{"formula": "Ge (germanium)", "case": "S–H defect pair (S_Ge–Hᵢ), at the measured lattice, charge +1, C3v symmetry, local vibrational mode: the highest of 3, mainly a stretch of Ge-H", "xc": "HSE06 hybrid DFT", "remark": "the cell may be too small", "harmonic wavenumber for a supercell of 64 lattice sites with single-k-point sampling [cm⁻¹]": 2158}
{"formula": "hydrogen-terminated silicon (100) in the 2×1 reconstruction (one H at each end of every dimer)", "case": "one impact of a neutral 5 eV H atom, perpendicular incidence, target point 0.1 Å from the highest Si, line 0.58 Å from H lying 1.4 Å above the top and 0.10 Å from Si lying at the top, substrate at 0 K", "xc": "r2SCAN molecular dynamics", "remark": "the total energy wasn't well conserved; one trajectory, not a mean", "final E_k(remaining atoms) at t = 223 fs [eV]": 1.41, "potential energy change at the end of the simulation (223 fs) [eV]": 1.82, "energy transferred to the surrounding solid, modelled by damping, over the full 223 fs trajectory [eV]": 0.07}
{"formula": "a-InGaZnO (In:Ga:Zn = 1:3:6)", "case": "In atom (neighbours O at 2.08, 2.21, 2.25, 2.26 and 2.53 Å; nearest metal Zn at 2.81 Å; 1.16 Å from the defect) with the most spin in its sphere at an O vacancy with one H 2.8 Å away (charge 0; as H on metal; the missing O was bonded to 2 In, 1 Ga and 1 Zn; the metals nearest to the vacant site are In at 1.2 Å, Zn at 1.9 Å, Ga at 2.5 Å, In at 3.2 Å and Zn at 3.4 Å)", "xc": "r2SCAN meta-GGA", "remark": "not checked against measurements; a learned potential made the glass; it may ionize in a larger cell; this method's Ga and In couplings were 30 to 70% too small in two measured radicals; the isotropic part lacks core polarization; this form is never the stable one in HSE06", "isotropic ¹¹⁵In HFCC [MHz]": 4137, "¹¹⁵In A-tensor principal value (smallest by absolute value) [MHz]": 4073, "¹¹⁵In hyperfine interaction along the principal axis of second-strongest coupling [MHz]": 4074, "principal value of A(¹¹⁵In) with the largest magnitude [MHz]": 4265}
{"formula": "uncovered (111) face of iridium", "case": "gain peak (mostly the C-H stretch of CH3 bonded to C) in the infrared difference spectrum (after less before, reacting groups only, field normal to the surface, 20 cm-1 line width) of the step Pt(MeCp)Me3 → Pt(MeCp)Me2* + Me*, 1.0 nm² per periodic cell", "xc": "r2SCAN+rVV10", "remark": "such values missed their lab check in r2SCAN+rVV10; other bonds also changed, which the equation doesn't show; the product may have lower forms", "wave number (harmonic) [cm⁻¹]": 3042}
{"formula": "gaseous ZrCl", "case": "name: zirconium monochloride", "xc": "binary-encounter-Bethe (BEB) theory on Hartree-Fock orbitals with an ωB97M-V threshold", "remark": "not checked against measurements; a ground state's spin is unsure", "total electron-impact ionization cross section at 8 eV [Å²]": 0.807, "total electron-impact ionization cross section at 10 eV [Å²]": 2.00, "total electron-impact ionization cross section at 12 eV [Å²]": 2.96, "total electron-impact ionization cross section at 15 eV [Å²]": 4.79, "total electron-impact ionization cross section at 20 eV [Å²]": 7.04, "total electron-impact ionization cross section at 30 eV [Å²]": 9.22}
{"formula": "amorphous ternary oxide containing indium and gallium in a mole ratio of 3 to 1", "case": "O atom (bonded to 3 In and 1 Ga; 2.43 Å from the defect) at an O vacancy (charge 0; the missing O was bonded to 2 In and 2 Ga; nearest metals Ga at 1.5 Å, Ga at 1.7 Å, In at 2.5 Å, In at 2.7 Å and In at 3.6 Å)", "xc": "LAK on r2SCAN geometries", "remark": "such values missed their lab check; a learned potential made the glass", "¹⁷O C_Q [MHz]": -2.74}
{"formula": "amorphous ternary oxide containing gallium and zinc in a mole ratio of 1 to 5", "case": "O atom (neighbours Zn at 1.94 Å (which has 4 O), Zn at 2.01 Å (4 O), Zn at 2.02 Å (4 O), Zn at 2.03 Å (4 O)), non-defective cell, melt-quench realization 4, spectrum broadened by 1 eV, photon energies calibrated using the experimental ZnO peak", "xc": "r2SCAN with half a core hole", "remark": "such values missed their lab check; a learned potential made the glass", "O K-edge XANES onset energy at σ = 0.25 Mb [eV]": 531.67, "center of mass of the O K-edge XAS spectrum between 528 and 548 eV [eV]": 539.01, "O K-edge NEXAFS peak position (1st of 2) [eV]": 534.8, "energy of the 2nd of 2 peaks in the O K-edge XANES [eV]": 542.2}
{"formula": "amorphous ternary oxide containing indium and gallium in a mole ratio of 1 to 5", "case": "14 non-hydroxyl O atoms (those within 4 Å of the defect) at interstitial H (charge -1; as a hydroxyl; nearest metals Ga at 2.3 Å, Ga at 2.8 Å, Ga at 2.8 Å, Ga at 2.8 Å and Ga at 3.2 Å)", "xc": "r2SCAN meta-GGA", "remark": "not checked against measurements; a learned potential made the glass; the structure isn't a minimum in HSE06; metals trap two of the electrons, and in HSE06 such forms are almost never as stable as charge +1; without the cell's charged background, about 0.2 eV higher per unit of positive charge", "average initial-state O 1s core-level binding energy shift relative to the same atoms in the defect-free structure [eV]": -0.11}
{"formula": "cubic ZrC (zirconium carbide)", "sg": "Fm-3m", "case": "under uniaxial tension along [100], all other stress components relaxed", "xc": "RPBE", "remark": "past the first instability in r2SCAN", "tensile stress (true) at 25% extension [GPa]": 26.9}
{"formula": "amorphous ternary oxide containing indium and gallium in a mole ratio of 2 to 1", "case": "In atom (bonded to 6 O at 2.09 to 2.40 Å), non-defective cell, melt-quench realization 3", "xc": "LAK on r2SCAN geometries", "remark": "such values missed their lab check, which had only other elements; a learned potential made the glass", "C_Q(¹¹⁵In) [MHz]": -178}
{"formula": "InGaZnO4 (R3m) with Ge on 4% of the Zn sites (4.9×10²⁰ cm⁻³)", "case": "crystal with Ga and Zn in separate layers, periodic array of neutral dopants, at the undoped r2SCAN lattice, no spin-orbit coupling", "xc": "LAK on r2SCAN geometries", "remark": "the same calculation in HSE06 missed its lab check", "E_F − E_VBM [eV]": 3.040, "blue shift of the absorption edge [eV]": 1.072, "electron optical mass [mₑ]": 0.399, "bare plasma energy [eV]": 1.84}
{"formula": "product complex of the gas-phase ligand exchange Rh(C2H4)2(acac) + AlCl3 → Rh(C2H4)2Cl + Al(acac)Cl2", "case": "singlet; acac: acetylacetonate", "xc": "ωB97M-V//ωB97X-D3(BJ)", "remark": "not checked against measurements", "H − H(separated reactants) at 298 K [kJ/mol]": -188.3}
{"formula": "trigonal V₂N (divanadium nitride)", "sg": "P-31m", "case": "Au solute, chemical-potential range limited by precipitation of the pure elements or by vacancies forming spontaneously, without other compounds as competing phases", "xc": "optB86b-vdW on r2SCAN geometries", "remark": "not checked against measurements", "equilibrium interstitial diffusion activation energy Q in the V-rich limit, measured from its lowest-energy site [eV]": 3.86, "equilibrium interstitial diffusion activation energy Q in the N-rich limit, measured from its lowest-energy site [eV]": 5.50}
{"formula": "hydroxylated m-ZrO₂(-111) slab carrying 4.5 bridging OH groups per square nanometre", "case": "reaction O-H* + Zr(NEt2)4 → O-Zr(NEt2)3* + HNEt2 (first ligand exchange), A_cell = 1.33 nm²", "xc": "r2SCAN+rVV10", "TS bond length of the new H-N bond [Å]": 1.42, "TS bond length of the new Zr-O bond [Å]": 2.17, "saddle-point distance R(O···H) of the bond broken in the reaction [Å]": 1.11, "saddle-point distance R(Zr···N) of the bond broken in the reaction [Å]": 2.28, "lower bound for the imaginary frequency ν‡ at the saddle point [cm⁻¹]": 600}
{"formula": "amorphous ternary oxide containing gallium and zinc in a mole ratio of 5 to 1", "case": "Ga atom (bonded to 4 O; 3.95 Å from the defect) at interstitial H (charge -1; as a hydroxyl; nearest metals Ga at 2.3 Å, Ga at 2.4 Å, Ga at 2.6 Å, Ga at 2.7 Å and Zn at 3.1 Å)", "xc": "r2SCAN meta-GGA", "remark": "not checked against measurements; a learned potential made the glass; metals trap two of the electrons; without the cell's charged background, about 0.2 eV higher per unit of positive charge; with the core hole its sign may differ", "initial-state ΔBE(Ga 1s) vs. the Ga mean in the defect-free film [eV]": 0.13, "initial-state Ga 1s core-level shift (CLS) from the same atom's binding energy in the pristine structure [eV]": -0.09}
{"formula": "InGaZnO4", "sg": "P2/m", "case": "Zn on Ga's site next to a vacancy of Ga, with its cations ordered, net spin 0 μB at charge -2 and 1 μB at charge -3, in a metastable form at charge -2", "xc": "DD-r2SCAN", "remark": "one charge is never the lowest (negative U); may be a broken-symmetry spin state; the pair isn't bound at some charges; the carrier changes its orbital on the way; from an extrapolated curve; such barriers missed their lab check, and real ones can be far lower", "classical hole capture barrier at charge -3 from the configuration coordinate diagram [eV]": 0.18}